At the DFT (r2SCAN) level, Ba2CoAl (#160) (same cell size and shape as Ba2CoGa) shows an average nearest-neighbor distance of 2.918 Å and an average nearest-neighbor distance at the 3-coordinate Al site of 2.477 Å.
At the DFT (r2SCAN) level, CoAsTe (Pmn21) shows a mean atomic volume of 18 Å³ per atom.
At the DFT (LDA) level, PdAuIn2 (P4/mmm) (on the lattice of PdNiIn2) shows a theoretical energy band gap of 0.0 eV.
At the DFT (LDA) level, KPbTlBr6 (#149) (remark: doubtful) shows a directionally averaged hole effective mass (harmonic mean) of 3.584 m₀.
According to HSE06+D3(BJ), Sn4S6TeSe (Pm) has a mean atomic volume of 23 Å³ per atom.
According to DFT (r2SCAN), CsGaS2 (I4/mcm) has a density of 3.928 g/cm^3, an average nearest-neighbor distance of 2.567 Å, a lattice parameter along the a axis of 8.307 Å, a lattice constant c of 6.538 Å and an average nearest-neighbor distance around Cs (CN = 10) of 3.528 Å.
At the LAK level, BeOsSi (I4mm) shows a CBM effective mass of 0.53 m₀.
According to rev-vdW-DF2, 1T-niobium ditelluride (uniaxially strained by -1.5% along [1-100]) has a DOS near EF (about ±0.2 eV) of 0.690 states/eV per atom, an average Fermi velocity of 4.221 10⁵ m/s, an energy relative to the unstrained structure of 1.672 meV atom⁻¹ and a σ (uniaxial, tension positive) of -1.325 GPa.
According to HISS, ZrTi2CuO (#140) has a theoretical energy band gap of 0.0 eV.
At the MACE-MPA-0 (machine-learned potential) level, MnCo2Al (Fm-3m) (+0.8% biaxial strain in the (001) plane) shows an energy relative to the unstrained structure of 1.187 meV atom⁻¹ and a mean in-plane stress (negative in compression) of 2.032 GPa.
At the DFT (LDA) level, RbNaAg2Se2 (P-3m1) (on the lattice of KNaAg2Se2) (remark: doubtful: the gap is so narrow that the bands may be crossed or inverted) shows a theoretical energy band gap of 0.0 eV.
According to hybrid DFT (HSE06), Pt3CuAl2 (#156) (remark: without LO-TO splitting) has a highest optical phonon frequency at Γ of 399 1/cm.
According to MS-PBEl, ScCdGaAl (#47) has a theoretical energy band gap of 0.0 eV.
When unstrained SnSe (orthorhombic, Pnma) is measured, the band gap is 0.9 eV. At the hybrid DFT (HSE06) level, SnSe (P3m1) (+2.4% biaxial strain in the (0001) plane) shows a theoretical energy band gap of 0.3 eV.
According to PET-OMat-S (machine-learned potential), Sr3Al2As3P (#5) (uniaxially strained by +1.2% along [100]) has a lowest zone-center optical phonon frequency (negative if imaginary) of 55.46 1/cm.
According to DFT (LDA), Zr2Al (I4/mcm) (+4.5% uniaxial strain along [100], other dimensions held) has a DOS near EF (about ±0.2 eV) of 1.266 states/eV per atom.
At the hybrid DFT (HSE06) level, TaPd2 (#71) (+2.4% biaxial strain parallel to (001)) (remark: doubtful: the average over energy may be far from the value at the Fermi level itself, and can even change the other way) shows a DOS near EF (about ±0.2 eV) of 0.454 states/eV per atom.
At the DFT-PBEsol level, SnSi5 (#119) shows a mean atomic volume of 22 Å³ per atom.
At the B1WC level, bismuth oxyselenide (#139) (+3% equibiaxial strain in (110), other strain components zero) shows a theoretical minimum direct band gap of 1.981 eV, an energy relative to the unstrained structure of 18.86 meV atom⁻¹ and a mean in-plane stress (negative in compression) of 5.516 GPa.
At the vdW-DF2 level, Ag2HfBr6 (P-31m) shows a ΔEf of -1.2 eV per atom.
According to SevenNet-0 (machine-learned potential), GaMoO4F (P4/nmm) has a bulk modulus of 53 GPa.
At the rMS-RPBEl level, CaPbF4 (P4/mmm) shows a mean atomic volume of 16 Å³ per atom.
According to hybrid DFT (HSE06), Pt3Al (#221) (-1.2% biaxial strain parallel to (001)) has a lowest zone-center optical phonon frequency (negative if imaginary) of 107.8 1/cm.
According to DFT-PBEsol, RuPtCuAl3 (#38) has a longitudinal sound velocity vl (polycrystalline) of 5.426 km/s, an isotropic aggregate VS of 2.848 km/s and a Debye temperature from elastic constants of 395.6 K.